Q: What does PET-OMAD, anharmonic (SCPH), on a structure that the potential relaxed and DFT didn't give for Y3CuO6 (P-1) (temperature: 300)?
A: The degree of anharmonicity σ at room temperature from SCPH with a machine-learning interatomic potential, neglecting zero-point vibrations is 0.21.

Q: What does PET-MAD, anharmonic (SCPH), on a structure that the potential relaxed and DFT didn't give for La5AgS8 (I-4) (temperature: 300)?
A: The degree of anharmonicity σ at room temperature from SCPH with a machine-learning interatomic potential, neglecting zero-point vibrations is 0.29.